Relaxed structures from a DFT study of Ge on Al's site at the perfect basal screw dislocation in AlN (P63mc)

They can include metastable forms and reference structures, such as a clean host or a free molecule. Learned potentials proposed many of the starting structures, and made any amorphous part.

The defect in the dipole's cell (Al287GeN288, charge +1), relaxed in r2SCAN:
576
Lattice="16.2484 -14.9327 1.5532 16.1962 14.9327 -1.5536 0 0 12.4276" pbc="T T T"
N 22.731 7.166 -0.651
Al 10.134 7.762 -0.599
Al 20.931 7.774 -0.479
N 20.941 9.667 -0.458
Al 11.939 10.237 -0.451
N 20.935 4.697 -0.372
Al 11.944 5.283 -0.386
N 11.931 7.179 -0.438
N 17.332 7.178 -0.368
Al 15.535 7.767 -0.361
N 15.539 9.661 -0.362
Al 17.332 10.255 -0.357
N 15.542 4.687 -0.28
Al 17.329 5.284 -0.293
N 17.328 12.15 -0.288
Al 15.536 12.737 -0.264
N 11.928 2.193 -0.162
Al 20.872 2.808 -0.222
N 17.32 2.195 -0.12
Al 15.528 2.79 -0.132
N 15.556 -0.297 0.12
Al 17.339 0.296 0.094
N 20.937 -0.31 0.182
Al 11.957 0.292 0.16
N 3.773 2.204 0.183
Al 29.06 2.791 0.187
N 17.348 -2.784 0.289
Al 15.554 -2.195 0.266
Al 22.7 0.262 0.272
N 11.96 -2.796 0.359
Al 20.945 -2.214 0.381
N 10.199 -0.304 0.353
N 25.375 2.188 0.378
Al 10.176 -2.188 0.504
Al 7.442 2.793 0.518
N 10.16 -5.27 0.628
Al 22.755 -4.679 0.622
N 22.742 -2.773 0.591
N 7.44 4.69 0.581
Al 25.475 5.284 0.607
N 26.388 -5.27 0.93
Al 6.535 -4.663 0.931
N 9.215 7.176 0.939
Al 23.643 7.78 0.874
N 6.524 -2.768 0.961
Ge 23.651 2.787 1.034
N 23.657 4.672 0.977
Al 9.226 5.274 0.953
Al 26.406 -2.207 1.052
N 20.027 7.185 1.091
Al 12.84 7.763 1.123
N 12.845 9.656 1.11
Al 20.028 10.258 1.113
N 28.189 -2.801 1.198
Al 4.733 -2.193 1.172
N 26.421 -0.312 1.194
N 9.178 2.191 1.236
N 12.85 4.689 1.195
Al 20.018 5.298 1.181
N 14.636 7.176 1.194
Al 18.228 7.773 1.177
N 18.235 9.666 1.187
Al 14.638 10.247 1.193
Al 6.481 0.33 1.304
N 18.236 4.692 1.268
Al 14.64 5.28 1.258
N 14.638 12.143 1.273
Al 18.229 12.741 1.274
N 4.72 -0.298 1.373
N 31.781 -0.297 1.435
Al 28.186 0.282 1.395
N 14.628 2.195 1.439
N 19.999 2.196 1.372
Al 12.839 2.794 1.377
Al 18.208 2.795 1.411
Al 1.122 0.301 1.46
N 14.647 -12.739 1.672
Al 18.241 -12.134 1.698
N 12.872 -0.301 1.729
N 18.247 -0.297 1.675
Al 14.649 0.295 1.655
Al 20.024 0.3 1.688
N 28.141 2.187 1.724
N 18.254 -10.235 1.841
N 14.656 -2.788 1.836
Al 18.247 -2.199 1.835
Al 4.682 2.81 1.778
N 12.868 -10.248 1.921
Al 14.664 -9.652 1.855
Al 20.047 -9.639 1.928
N 14.653 -7.757 1.917
Al 18.251 -7.163 1.931
N 18.253 -5.267 1.921
Al 14.656 -4.683 1.918
N 20.041 -2.784 1.937
Al 12.864 -2.196 1.885
N 23.724 -0.3 1.949
Al 9.222 0.28 1.899
N 6.436 2.182 1.938
Al 26.385 2.802 1.936
N 20.046 -7.745 2.016
Al 12.861 -7.166 1.99
N 12.862 -5.276 2.002
Al 20.048 -4.685 1.995
N 9.237 -2.774 2.103
N 26.373 4.683 2.121
Al 6.505 5.273 2.123
N 9.235 -7.765 2.175
Al 23.669 -7.17 2.234
N 23.677 -5.263 2.2
Al 9.249 -4.669 2.196
Al 23.681 -2.208 2.157
N 22.731 7.169 2.45
N 7.454 -5.261 2.46
Al 25.473 -4.686 2.469
Al 7.455 -2.18 2.502
Al 10.134 7.761 2.509
N 25.463 -2.78 2.559
N 10.157 4.687 2.553
Al 22.715 5.287 2.567
Al 20.932 7.775 2.627
N 20.941 9.667 2.649
N 3.824 -2.781 2.725
N 7.502 -0.288 2.711
N 22.684 2.192 2.703
N 20.932 4.703 2.734
Al 11.944 5.283 2.721
N 11.931 7.179 2.669
N 17.332 7.179 2.739
Al 15.535 7.767 2.746
N 15.539 9.661 2.745
Al 11.939 10.237 2.656
Al 17.331 10.255 2.75
Al 29.095 -2.204 2.78
Al 25.456 0.259 2.764
Al 10.152 2.8 2.778
N 15.541 4.688 2.827
Al 17.329 5.285 2.815
N 17.329 12.15 2.819
Al 15.536 12.737 2.844
N 29.097 -0.305 2.933
N 11.928 2.193 2.945
Al 20.89 2.815 2.877
N 2.027 -0.294 2.988
Al 3.808 0.314 2.975
Al 30.878 0.292 3.007
N 17.318 2.196 2.988
Al 15.527 2.791 2.976
N 17.342 -12.734 3.227
Al 15.556 -12.142 3.242
N 15.557 -0.297 3.227
Al 17.339 0.297 3.202
N 20.952 -0.297 3.287
Al 11.957 0.292 3.267
N 3.774 2.204 3.29
Al 29.067 2.789 3.293
N 15.561 -10.245 3.392
Al 17.354 -9.647 3.402
N 17.348 -2.784 3.397
Al 15.554 -2.195 3.374
Al 22.721 0.282 3.379
N 20.955 -10.224 3.481
Al 11.974 -9.648 3.504
N 17.35 -7.752 3.476
Al 15.556 -7.165 3.471
N 15.557 -5.271 3.472
Al 17.35 -4.681 3.466
N 11.96 -2.797 3.466
Al 20.952 -2.207 3.489
N 10.199 -0.304 3.46
N 25.403 2.178 3.452
N 11.95 -7.756 3.551
Al 20.957 -7.167 3.587
N 20.963 -5.266 3.565
Al 11.959 -4.686 3.562
Al 10.176 -2.188 3.612
Al 7.442 2.794 3.625
Al 10.158 -7.163 3.714
N 10.16 -5.27 3.733
Al 22.756 -4.679 3.73
N 22.745 -2.774 3.698
N 7.439 4.69 3.688
Al 25.451 5.282 3.725
N 22.752 -7.758 3.762
N 26.388 -5.271 4.038
Al 6.535 -4.663 4.039
N 9.215 7.175 4.046
Al 23.645 7.773 3.983
N 6.524 -2.768 4.068
N 23.663 4.683 4.082
Al 9.226 5.274 4.06
Al 26.405 -2.206 4.159
Al 23.687 2.792 4.163
N 20.027 7.184 4.197
Al 12.84 7.763 4.23
N 12.844 9.656 4.217
Al 20.028 10.257 4.221
N 28.19 -2.802 4.305
Al 4.732 -2.193 4.279
N 26.426 -0.317 4.307
N 9.178 2.191 4.343
N 12.85 4.688 4.302
Al 20.018 5.296 4.292
N 14.636 7.176 4.3
Al 18.229 7.773 4.284
N 18.234 9.666 4.294
Al 14.638 10.247 4.3
Al 6.481 0.33 4.411
N 18.234 4.693 4.375
Al 14.64 5.28 4.365
N 14.637 12.143 4.381
Al 18.229 12.741 4.381
N 4.72 -0.298 4.48
N 31.781 -0.297 4.543
Al 28.187 0.282 4.504
N 14.627 2.195 4.546
N 20.006 2.198 4.469
Al 12.838 2.793 4.484
Al 18.215 2.796 4.516
Al 1.122 0.301 4.567
N 14.652 -12.74 4.778
Al 18.242 -12.134 4.805
N 12.872 -0.301 4.836
N 18.251 -0.296 4.779
Al 14.649 0.295 4.762
Al 20.029 0.304 4.793
N 28.151 2.186 4.831
N 18.255 -10.235 4.948
N 14.656 -2.788 4.943
Al 18.249 -2.197 4.941
Al 4.681 2.81 4.886
N 12.871 -10.249 5.028
Al 14.666 -9.652 4.962
Al 20.047 -9.64 5.035
N 14.654 -7.757 5.024
Al 18.251 -7.163 5.038
N 18.254 -5.267 5.027
Al 14.656 -4.683 5.025
N 20.043 -2.785 5.041
Al 12.865 -2.196 4.992
Al 9.222 0.279 5.006
N 6.436 2.181 5.045
Al 26.385 2.795 5.012
N 20.046 -7.746 5.123
Al 12.862 -7.166 5.098
N 12.862 -5.275 5.108
Al 20.049 -4.684 5.101
N 23.727 -0.302 5.052
N 9.237 -2.775 5.21
N 26.378 4.68 5.226
Al 6.505 5.272 5.23
N 9.24 -7.759 5.282
Al 23.669 -7.171 5.341
N 23.677 -5.265 5.307
Al 9.248 -4.672 5.303
Al 23.68 -2.205 5.265
N 7.453 -5.263 5.566
Al 25.473 -4.686 5.576
Al 7.455 -2.182 5.61
Al 22.726 5.277 5.649
N 22.728 7.171 5.559
Al 10.134 7.761 5.615
N 25.462 -2.782 5.667
N 10.157 4.686 5.66
Al 20.933 7.772 5.735
N 3.824 -2.782 5.832
N 7.502 -0.289 5.818
N 22.661 2.17 5.807
N 20.933 4.702 5.841
Al 11.944 5.282 5.828
N 11.931 7.178 5.776
N 17.332 7.179 5.846
N 20.94 9.667 5.756
Al 11.938 10.237 5.763
Al 29.095 -2.204 5.887
Al 25.452 0.261 5.866
Al 10.152 2.8 5.885
N 15.541 4.688 5.934
Al 17.329 5.285 5.922
Al 15.535 7.767 5.853
N 15.539 9.661 5.852
Al 17.331 10.255 5.857
N 17.328 12.15 5.926
N 29.098 -0.307 6.041
Al 20.903 2.806 5.985
Al 15.536 12.737 5.951
N 2.026 -0.294 6.095
Al 3.808 0.313 6.083
Al 30.878 0.292 6.115
N 11.928 2.192 6.052
N 17.32 2.196 6.092
Al 15.529 2.79 6.082
N 17.342 -12.734 6.335
Al 15.556 -12.142 6.35
N 15.557 -0.297 6.333
Al 17.34 0.297 6.307
N 20.945 -0.305 6.393
Al 11.957 0.291 6.374
N 3.773 2.203 6.397
Al 29.066 2.79 6.399
N 15.562 -10.245 6.499
Al 17.354 -9.647 6.509
N 17.349 -2.784 6.502
Al 15.555 -2.195 6.48
Al 22.705 0.311 6.463
N 25.397 2.181 6.542
N 20.955 -10.225 6.588
Al 11.972 -9.649 6.61
N 17.35 -7.752 6.583
Al 15.556 -7.166 6.578
N 15.557 -5.271 6.579
Al 17.351 -4.681 6.572
N 11.961 -2.797 6.573
Al 20.952 -2.207 6.594
N 10.199 -0.305 6.566
N 11.952 -7.756 6.658
Al 20.957 -7.167 6.693
N 20.962 -5.268 6.671
Al 11.959 -4.687 6.67
Al 10.176 -2.189 6.718
Al 7.442 2.793 6.732
Al 10.159 -7.164 6.82
N 10.161 -5.269 6.841
Al 22.756 -4.68 6.836
N 22.744 -2.777 6.804
N 7.44 4.689 6.795
Al 25.449 5.276 6.824
N 22.752 -7.759 6.869
N 26.388 -5.272 7.144
Al 6.535 -4.666 7.146
Al 23.644 7.771 7.087
N 6.524 -2.77 7.175
Al 23.665 2.787 7.23
N 23.661 4.68 7.187
Al 9.226 5.274 7.167
N 9.216 7.175 7.153
Al 26.404 -2.204 7.264
N 20.026 7.184 7.305
Al 12.84 7.763 7.336
N 12.844 9.656 7.324
Al 20.028 10.257 7.327
N 28.188 -2.801 7.412
Al 4.733 -2.194 7.386
N 26.425 -0.315 7.412
N 9.178 2.191 7.45
N 12.85 4.688 7.409
Al 20.02 5.293 7.394
N 14.636 7.175 7.408
Al 18.229 7.772 7.391
N 18.234 9.665 7.401
Al 14.637 10.247 7.407
Al 6.481 0.33 7.518
N 18.234 4.693 7.482
Al 14.64 5.28 7.472
N 14.637 12.143 7.488
Al 18.229 12.741 7.488
N 4.72 -0.299 7.587
Al 28.186 0.282 7.609
N 19.998 2.196 7.579
Al 12.839 2.793 7.591
Al 18.214 2.795 7.622
N 31.78 -0.297 7.651
Al 1.122 0.301 7.675
N 14.628 2.195 7.653
N 14.652 -12.74 7.886
Al 18.241 -12.134 7.913
N 12.873 -0.301 7.943
N 18.248 -0.299 7.886
Al 14.65 0.295 7.868
Al 20.026 0.302 7.895
N 28.146 2.186 7.937
N 14.657 -2.789 8.05
Al 18.249 -2.199 8.047
Al 4.682 2.81 7.993
N 12.872 -10.249 8.135
N 18.254 -10.235 8.056
Al 14.665 -9.653 8.069
Al 20.046 -9.64 8.142
N 14.655 -7.758 8.131
Al 18.251 -7.164 8.145
N 18.253 -5.268 8.134
Al 14.656 -4.683 8.131
N 20.041 -2.788 8.147
Al 12.865 -2.196 8.098
Al 9.222 0.279 8.113
Al 26.377 2.796 8.102
N 20.046 -7.746 8.23
Al 12.862 -7.167 8.204
N 12.863 -5.276 8.216
Al 20.049 -4.686 8.206
N 23.727 -0.302 8.158
N 6.436 2.181 8.152
N 9.237 -2.775 8.317
N 26.375 4.679 8.332
Al 6.505 5.273 8.337
N 9.239 -7.761 8.388
Al 23.669 -7.171 8.447
N 23.677 -5.266 8.414
Al 9.248 -4.672 8.41
Al 23.679 -2.203 8.367
N 7.454 -5.263 8.674
Al 25.472 -4.686 8.682
Al 7.455 -2.183 8.716
Al 22.724 5.277 8.744
N 22.728 7.17 8.667
Al 10.134 7.761 8.722
N 25.461 -2.782 8.772
N 10.157 4.686 8.767
Al 20.933 7.772 8.84
N 3.824 -2.782 8.939
N 7.502 -0.29 8.925
N 22.652 2.163 8.926
N 20.933 4.7 8.948
Al 11.944 5.282 8.935
N 11.931 7.179 8.883
N 20.94 9.666 8.863
Al 11.939 10.237 8.87
Al 29.094 -2.204 8.993
Al 25.448 0.256 8.966
Al 10.153 2.8 8.992
N 15.541 4.687 9.041
Al 17.33 5.284 9.028
N 17.332 7.178 8.954
Al 15.535 7.766 8.96
N 15.539 9.661 8.959
Al 17.332 10.255 8.964
N 17.328 12.15 9.033
N 29.095 -0.305 9.149
Al 20.899 2.804 9.089
Al 15.536 12.737 9.057
N 2.026 -0.294 9.202
Al 3.808 0.313 9.189
Al 30.876 0.292 9.222
N 11.928 2.193 9.158
N 17.32 2.195 9.2
Al 15.528 2.79 9.189
N 17.341 -12.734 9.443
N 15.556 -0.297 9.44
Al 17.339 0.296 9.413
Al 15.554 -12.143 9.458
N 20.941 -0.309 9.499
Al 11.957 0.292 9.48
N 3.773 2.203 9.504
Al 29.058 2.788 9.506
N 15.561 -10.245 9.607
Al 17.354 -9.648 9.617
N 17.348 -2.785 9.609
Al 15.554 -2.196 9.586
Al 22.699 0.304 9.559
N 20.955 -10.225 9.695
Al 11.97 -9.651 9.714
N 17.35 -7.752 9.69
Al 15.556 -7.166 9.685
N 15.556 -5.272 9.686
Al 17.35 -4.682 9.679
N 11.961 -2.797 9.68
Al 20.949 -2.21 9.699
N 10.199 -0.305 9.673
N 25.399 2.182 9.653
N 11.951 -7.757 9.765
Al 20.957 -7.167 9.8
N 20.962 -5.267 9.778
Al 11.959 -4.687 9.776
Al 10.176 -2.189 9.825
Al 7.442 2.794 9.839
Al 10.159 -7.164 9.924
N 10.161 -5.27 9.948
Al 22.755 -4.681 9.941
N 22.743 -2.777 9.909
N 7.44 4.69 9.902
Al 25.451 5.281 9.925
N 22.752 -7.758 9.976
Al 23.644 7.772 10.192
N 26.388 -5.27 10.252
Al 6.535 -4.666 10.252
N 6.524 -2.77 10.282
Al 23.68 2.798 10.297
N 23.661 4.681 10.293
Al 9.226 5.274 10.273
N 9.215 7.175 10.26
Al 26.403 -2.209 10.367
N 20.027 7.182 10.413
Al 12.84 7.763 10.443
N 12.844 9.656 10.431
Al 20.028 10.257 10.434
N 28.188 -2.801 10.518
Al 4.733 -2.195 10.493
N 26.418 -0.317 10.517
N 12.85 4.688 10.516
Al 20.018 5.293 10.497
N 14.636 7.176 10.514
Al 18.229 7.772 10.498
N 18.235 9.665 10.509
Al 14.638 10.247 10.513
Al 6.481 0.33 10.625
N 9.178 2.191 10.557
N 18.235 4.69 10.59
Al 14.64 5.28 10.578
N 14.637 12.143 10.594
Al 18.229 12.741 10.594
N 4.72 -0.299 10.694
Al 28.181 0.279 10.717
N 20.004 2.191 10.691
Al 12.839 2.793 10.698
Al 18.213 2.792 10.729
N 31.78 -0.297 10.757
Al 1.122 0.301 10.781
N 14.628 2.195 10.76
N 14.647 -12.74 10.994
Al 18.241 -12.134 11.02
N 12.872 -0.301 11.05
N 18.246 -0.299 10.994
Al 14.65 0.294 10.975
Al 20.023 0.295 11.002
N 28.133 2.184 11.052
Al 4.682 2.81 11.099
N 12.868 -10.251 11.243
N 18.255 -10.235 11.163
Al 14.664 -9.653 11.176
Al 20.047 -9.639 11.249
N 14.653 -7.758 11.238
N 18.253 -5.268 11.241
Al 14.656 -4.683 11.238
N 14.657 -2.788 11.157
Al 12.864 -2.196 11.205
Al 18.247 -2.2 11.154
Al 9.222 0.279 11.219
Al 26.373 2.802 11.203
N 20.046 -7.745 11.337
Al 12.861 -7.166 11.31
Al 18.251 -7.164 11.252
N 12.862 -5.276 11.323
Al 20.048 -4.686 11.313
N 20.04 -2.787 11.254
N 23.716 -0.3 11.274
N 6.436 2.181 11.259
N 9.237 -2.775 11.424
N 26.371 4.676 11.438
Al 6.505 5.273 11.444
N 9.24 -7.761 11.495
N 23.677 -5.263 11.521
Al 9.248 -4.672 11.516
Al 23.674 -2.209 11.472
Al 23.669 -7.17 11.554
N 7.453 -5.264 11.782
Al 25.472 -4.685 11.789
Al 7.455 -2.181 11.823
Al 22.713 5.283 11.833
N 25.46 -2.777 11.88
N 10.157 4.687 11.874
N 3.824 -2.782 12.046
N 7.502 -0.289 12.032
Al 29.095 -2.204 12.1
Al 25.438 0.215 12.072
N 22.651 2.167 12.062
Al 10.153 2.8 12.099
N 2.027 -0.294 12.309
N 29.095 -0.306 12.254
Al 3.808 0.313 12.296
Al 30.877 0.292 12.328
N 17.34 -12.734 12.549
Al 15.554 -12.142 12.563
N 15.561 -10.245 12.713
Al 17.354 -9.647 12.723
N 20.955 -10.224 12.802
Al 11.972 -9.65 12.821
N 17.349 -7.752 12.797
Al 15.556 -7.166 12.792
N 15.557 -5.271 12.793
Al 17.35 -4.681 12.786
N 11.949 -7.758 12.872
Al 20.957 -7.166 12.907
N 20.962 -5.265 12.886
Al 11.959 -4.686 12.883
Al 10.158 -7.162 13.03
N 22.752 -7.758 13.083
